First-principles data

| compound | symmetry | system | method | result |
|---|---|---|---|---|
| stannite-type Cu2HgGeS4 | - | In at the Hg position (In_Hg), under +1.5% of biaxial strain in the (001) plane, 1 in 4 | DFT-PBEsol | ΔE_sub -0.13 eV |
| Pt2Se3Te | P3m1 | sheet, 2 layers | PBE+D3(BJ) | nearest-neighbor distance averaged over all atoms 2.566 Å; out-of-plane distance between the outermost atoms 17.42 Å; average interlayer spacing 9.793 Å |
| YSc2InN4 | I-4m2 | (1 0 0) face, 4.6 Å film | PW91 | CBM depth below vacuum 2.28 eV |
| Mg2Bi | Amm2 | (0 1 0) face, 7.1 Å film | PBEsol+D3 | DOS within ~0.2 eV of EF 0.460 states/eV per atom |
| PdCo5NiAgIn4 | Pmm2 | - | DFT-PBE | DOS within ~0.4 eV of EF 1.079 states/eV per atom; DOS spin polarization near EF -49.04 %; largest on-site spin moment 1.386 Bohr magnetons |
| SnSi2Ge3 | P3m1 | neutral Ge-on-Sn antisite defect (Ge_Sn), 24-atom cell, from the pure elements | PET-OMat-S (machine-learned potential) | energy of formation -0.29 eV |
| CsNa2BO3 | - | (100) film, about 9 Å thick | DFT-PBE | unit cell dimension a 5.675 Å; b-axis lattice constant 6.322 Å; nearest-neighbor distance averaged over all atoms 1.906 Å; out-of-plane distance between the outermost atoms 7.854 Å |
| WMo2Si6 | C222 | neutral Mo vacancy (V_Mo), 36-atom cell | DFT-r2SCAN | average outward displacement of the defect's nearest neighbors -0.070 Å; maximum displacement of a host atom from its unrelaxed position 0.111 Å |
| MgHfN2 | I-42d | (1 1 0) face, 6.9 Å film | HSE06@PBE | computed band gap 2.23 eV |
| Ga2Al3Sb5 | C2 | (1 0 0) face, 19.4 Å film | HSE06@PBE | ionization potential (IP) 4.83 eV |
| FeNi6 | C2/m | (1 0 0) face, 8.2 Å film | DFT-PBE | net spin moment 0.97 μB/atom |
| Ga2AlSbAs2 | Imm2 | - | LAK | computed Eg (direct) 1.212 eV |